PBEsol run on GaAlCO [P6_3mc] finished: m_e* = 0.25 m0